Simulation summary

* monoclinic ordered Zr$_{0.2}$Ti$_{0.8}$N (100) surface in C2/m, d$_{slab}$ = 8.8 Å: PET-MAD-S 1.6 (machine-learned potential) γ$_{surf}$ 2.8 J/m^2
* orthorhombic HfTi$_{3}$C$_{2}$N$_{2}$ in Pmm2, neutral missing Hf atom (VHf), 32-atom simulation cell: LDA DOS within ~0.4 eV of E$_{F}$ 0.220 states/eV per atom
* trigonal HfTi$_{2}$N$_{3}$ (10-10) surface in P-3m1, d$_{slab}$ = 7.9 Å: PBEsol γ$_{surf}$ 2.9 J/m^2
* cubic YHg (110) surface in Pm-3m, d$_{slab}$ = 10.4 Å: PBEsol work function φ 3.6 eV
* monoclinic HfZrSnGeO$_{8}$ in Pm: PBEsol average bond length from Sn to its 6 closest atoms 2.066 Å, average bond length from Zr to its 6 closest atoms 2.086 Å
* tetragonal ordered Sc$_{0.75}$In$_{0.25}$N in P4/mmm, C substitutional on N (CN) (next to 6 Sc), substitution level 1/16: PBE (remark: doubtful) total spin moment m$_{s}$ of the cell 0.480 Bohr magnetons, maximum site-projected spin moment 0.088 Bohr magnetons
* FeMoSi$_{2}$, thin film exposing the (001) face, ca. 9 Å thick, in the ordered crystal's own setting, outermost Mo sites occupied by Ta: r2SCAN (remark: doubtful) work function φ 3.6 eV
* trigonal ordered HfS$_{1.5}$Se$_{0.5}$ in P3m1, P substitutional on S (PS) (site 3 of 3), substitution level 1/12: MACE-MPA-0+D3(BJ) (machine-learned potential) substitution energy 2.3 eV